Computed values

MgCuAg2 [I-4m2] / DFT (r2SCAN) / formation energy per atom: -0.05 eV/atom
CsAgCdTe2 [No. 119] / r2SCAN+rVV10 / formation energy per atom: -0.72 eV/atom
CaNb2Ru3 [No. 123] / DFT (r2SCAN) / formation energy per atom: -0.24 eV/atom
Bi3O4Cl [No. 123] / DFT (r2SCAN) / formation energy per atom: -1.35 eV/atom
Cs2PbBr3Cl [No. 71] / r2SCAN+rVV10 / formation energy per atom: -1.71 eV/atom
Cs4KAg3F12 [I4/mmm] / DFT (r2SCAN) / formation energy per atom: -2.23 eV/atom
La2IrGa2 [No. 12] / DFT (r2SCAN) / formation energy per atom: -0.77 eV/atom
MgPd2Bi [No. 225] / DFT (r2SCAN) / formation energy per atom: -0.45 eV/atom
Ca2MnPt4Ge3 [No. 115] / DFT (r2SCAN) / formation energy per atom: -0.84 eV/atom
CaLa4Zn [P4/mmm] / DFT (r2SCAN) / formation energy per atom: -0.09 eV/atom
CH8BN [No. 62] / r2SCAN+rVV10 / formation energy per atom: -0.24 eV/atom
HgPbP14 [No. 62] / DFT (r2SCAN) / formation energy per atom: -0.06 eV/atom